When β-As2Te3 in R-3m is calculated with HSE06+D3(BJ), the computed widest gap in the density of states around E$_{F}$ is 0.471 eV and the computed occupied-unoccupied gap is 0.471 eV. Experiment gives As2Te3 (amorphous) an optical gap of 0.82 eV (298 K, Tauc extrapolation, quadratic law, optical absorption).